Computed values

PBEsol predicts that LiCaN (lithium calcium nitride) [No. 131] has a Debye temperature derived from elastic moduli of 566.3 K. PBEsol gives intermetallic HfCuGa2 [No. 123] a Debye temperature derived from elastic moduli of 354.9 K. LDA predicts that Pb2HgSnSe4 (lead mercury tin selenide) [No. 10] has a Debye temperature derived from elastic moduli of 183.8 K. PBEsol gives intermetallic MgY2Sc [No. 123] (remark: doubtful: it relaxed to a cell whose proportions differ from the given one's by over 8%) a Debye temperature derived from elastic moduli of 243.8 K. PBEsol gives intermetallic LiZr3 [No. 63] a Debye temperature derived from elastic moduli of 247.1 K. PBEsol gives HfAu3 [I4/mmm] a Debye temperature derived from elastic moduli of 207.3 K. PBEsol gives intermetallic NbInPb [No. 63] a Debye temperature derived from elastic moduli of 262.3 K. PBEsol predicts that Rb2InBiI6 (rubidium indium bismuth iodide) [No. 146] has a Debye temperature derived from elastic moduli of 91.41 K. SevenNet-0 (machine-learned potential) predicts that Ba2Mg3O5 (barium magnesium oxide) [No. 71] has a Debye temperature derived from elastic moduli of 439.9 K. PBEsol predicts that In4GaSb5 (indium gallium antimonide) [No. 44] has a Debye temperature derived from elastic moduli of 203.0 K. PET-OMAD-S (machine-learned potential) predicts that GaB4As4Sb [I-4] has a Debye temperature derived from elastic moduli of 497.6 K. PET-OMat-S (machine-learned potential) gives In2AlGaB2Sb6 [P1] a Debye temperature derived from elastic moduli of 252.6 K. PBEsol predicts that ZrCuAl2 [Cmcm] has a Debye temperature derived from elastic moduli of 424.8 K. PBEsol predicts that Rb2Cu2SSe [No. 38] has a Debye temperature derived from elastic moduli of 157.8 K. PBEsol gives intermetallic TaCo2Cu [No. 123] a Debye temperature derived from elastic moduli of 445.8 K. N12 predicts that MgCd3Hg2S6 (magnesium cadmium mercury sulfide) [No. 156] has a Debye temperature derived from elastic moduli of 215.3 K. PBEsol gives Cu3VSSe3 [R3m] a Debye temperature derived from elastic moduli of 265.7 K. r2SCAN predicts that intermetallic Nb10AgAu [No. 12] has a Debye temperature derived from elastic moduli of 299.6 K. r2SCAN predicts that Hf3TaC4 [Pmmm] has a Debye temperature derived from elastic moduli of 580.0 K. PBEsol predicts that CsBe4P3 (cesium beryllium phosphide) [No. 123] has a Debye temperature derived from elastic moduli of 472.9 K. HSE06 predicts that intermetallic MoPt2Cu [No. 123] has a Debye temperature derived from elastic moduli of 369.8 K. PBEsol gives intermetallic Pd10MgZn [No. 12] a Debye temperature derived from elastic moduli of 314.3 K. PBEsol predicts that Sn2ZnO3 [C2/m] has a Debye temperature derived from elastic moduli of 214.5 K. PBEsol gives La4Cr4SeS [No. 12] (remark: not the ground state; doubtful) a Debye temperature derived from elastic moduli of 274.2 K.